Calculated properties

According to GGA-PBEsol, Ni5Fe4 (I4/mmm) has an average current spin polarisation with electron–phonon scattering alone of 98 %, a max. current spin polarization P_max over all directions (e–ph scattering only) of 98 %, an absolute value of the average spin polarisation of the phonon-limited current of 98 % and a phonon-limited resistivity along the most conductive direction at 300 K of 2.64 micro-ohm cm.
At the GGA-PBEsol level, AlRu3Gd2 (P6_3/mmc) shows an average current spin polarisation with electron–phonon scattering alone of 36 %, a max. current spin polarization P_max over all directions (e–ph scattering only) of 45 %, an absolute value of the average spin polarisation of the phonon-limited current of 36 % and a phonon-limited resistivity along the most conductive direction at 300 K of 95.91 micro-ohm cm.
According to GGA-PBEsol, Pd5Mn3 (P4/mmm) has an average current spin polarisation with electron–phonon scattering alone of 52 %, a max. current spin polarization P_max over all directions (e–ph scattering only) of 56 %, an absolute value of the average spin polarisation of the phonon-limited current of 52 % and a phonon-limited resistivity along the most conductive direction at 300 K of 10.17 micro-ohm cm.
At the GGA-PBEsol level, FeCo7 (Fm-3m) shows an average current spin polarisation with electron–phonon scattering alone of 93 %, a max. current spin polarization P_max over all directions (e–ph scattering only) of 93 %, an absolute value of the average spin polarisation of the phonon-limited current of 93 % and a phonon-limited resistivity along the most conductive direction at 300 K of 2.46 micro-ohm cm.
According to GGA-PBEsol, Fe5Ge (P-3m1) has an average current spin polarisation with electron–phonon scattering alone of 42 %, a max. current spin polarization P_max over all directions (e–ph scattering only) of 58 %, an absolute value of the average spin polarisation of the phonon-limited current of 42 % and a phonon-limited resistivity along the most conductive direction at 300 K of 23.84 micro-ohm cm.
According to GGA-PBEsol, Pt3Co7 (C2/m) has an average current spin polarisation with electron–phonon scattering alone of 86 %, a max. current spin polarization P_max over all directions (e–ph scattering only) of 89 %, an absolute value of the average spin polarisation of the phonon-limited current of 86 % and a phonon-limited resistivity along the most conductive direction at 300 K of 4.78 micro-ohm cm.
According to GGA-PBEsol, Sn3CoMn2 (Cmmm) has an average current spin polarisation with electron–phonon scattering alone of 77 %, a max. current spin polarization P_max over all directions (e–ph scattering only) of 88 %, an absolute value of the average spin polarisation of the phonon-limited current of 77 % and a phonon-limited resistivity along the most conductive direction at 300 K of 6.33 micro-ohm cm.
At the GGA-PBEsol level, Heusler MnRh2Ge shows an average current spin polarisation with electron–phonon scattering alone of 47 %, a max. current spin polarization P_max over all directions (e–ph scattering only) of 47 %, an absolute value of the average spin polarisation of the phonon-limited current of 47 % and a phonon-limited resistivity along the most conductive direction at 300 K of 23.58 micro-ohm cm.